Calculations on NiCu (P6̄m2, no. 187) with PBEsol yield a mass per unit volume of 9.436 g/cm^3, an average nearest-neighbour interatomic distance of 2.464 Å, a cell parameter a of 2.464 Å, a c of 4.092 Å and a shortest interatomic distance involving Ni of 2.464 Å.
Calculations on Mg₂BrCl₃ (P1̄, no. 2) with PBE+D3(BJ) yield a mass per unit volume of 2.785 g/cm^3, an average nearest-neighbour interatomic distance of 2.527 Å, a cell parameter a of 6.985 Å, a b of 7.113 Å and a c of 7.328 Å.